{"formula": "Sc2Ir2B", "sg": "Amm2", "xc": "r2SCAN", "E_form [eV per atom]": -0.9}
{"formula": "Co2Au2O5", "sg": "P-1", "xc": "r2SCAN+U", "E_form [eV per atom]": -0.6}
{"formula": "InRuO4", "sg": "Cmmm", "xc": "r2SCAN", "E_form [eV per atom]": -1.3}
{"formula": "LaLuTe3", "sg": "Pnma", "xc": "r2SCAN+rVV10", "E_form [eV per atom]": -1.7}
{"formula": "Mn3(P2S6)S", "sg": "P3m1", "xc": "r2SCAN+rVV10", "E_form [eV per atom]": -0.6}
{"formula": "NiSnTe3", "sg": "P-1", "xc": "r2SCAN+rVV10", "E_form [eV per atom]": -0.2}
{"formula": "TiP-type HfAs", "sg": "P63/mmc", "case": "no spin", "xc": "r2SCAN+rVV10", "E_form [eV per atom]": -1.2}
{"formula": "MnB3", "sg": "C2/m", "xc": "r2SCAN", "E_form [eV per atom]": -0.2}
{"formula": "Sc2WNiOs4B2", "sg": "P4/mbm", "xc": "r2SCAN", "E_form [eV per atom]": -0.5}
{"formula": "AgNiPS4", "sg": "Pna21", "xc": "r2SCAN+rVV10", "E_form [eV per atom]": -0.3}
{"formula": "K2Zn7Po4", "sg": "P-1", "case": "no spin", "xc": "r2SCAN", "E_form [eV per atom]": -0.3}
{"formula": "WOsIr", "sg": "I41/amd", "xc": "PBEsol", "E_form [eV per atom]": -0.2}
{"formula": "CdAuS2", "sg": "P-1", "xc": "r2SCANh", "E_form [eV per atom]": -0.4}
{"formula": "Co2Ru5", "sg": "P-6", "xc": "r2SCAN", "E_form [eV per atom]": 0.1}
{"formula": "SrNbSe3", "sg": "Pnma", "xc": "r2SCAN+rVV10", "E_form [eV per atom]": -1.4}
{"formula": "Rb6Cu2Pd7S12", "sg": "P2/m", "xc": "r2SCAN+rVV10", "E_form [eV per atom]": -0.8}